{"formula": "freestanding (101)-oriented tetragonal HfO2 (P42/nmc) thin film with a thickness of 4 cation layers", "case": "Miller indices referred to a 3.6 × 3.6 × 5.2 Å cell, clean surface", "xc": "r2SCAN+rVV10", "remark": "not checked against measurements", "effective coordination number in cation layer 1 from the surface, averaged over both faces": 6.2, "effective coordination number in cation layer 2 from the surface, averaged over both faces": 7.1}
{"formula": "free-standing (001) slab of polar orthorhombic (Pca21) ZrO2 with 4 cation layers", "case": "[001] polar axis, 1×2 in-plane supercell, 1 extra O²⁻ on the positive surface and 1 missing from the negative surface per 53 Å²", "xc": "r2SCAN+rVV10", "remark": "not checked against measurements; it may have no barrier to the lower form; only metastable", "CN_eff (cation layer 1 from the polarization's positive face)": 4.8, "CN_eff (cation layer 2 from the polarization's positive face)": 6.8, "CN_eff (cation layer 3 from the polarization's positive face)": 6.6, "CN_eff (cation layer 4 from the polarization's positive face)": 5.2}
{"formula": "free-standing (111) slab of polar orthorhombic (Pca21) Hf0.5Zr0.5O2 with 5 cation layers", "case": "polar axis c, Hf and Zr in alternate planes, with 1 × (3 O replaced by 2 N) on each face per 45 Å² cell", "xc": "r2SCAN+rVV10", "remark": "not checked against measurements", "CN_eff (cation layer 1 from the polarization's positive face)": 5.3, "CN_eff (cation layer 2 from the polarization's positive face)": 6.4, "CN_eff (cation layer 3 from the polarization's positive face)": 6.5, "CN_eff (cation layer 4 from the polarization's positive face)": 6.5, "CN_eff (cation layer 5 from the polarization's positive face)": 5.5}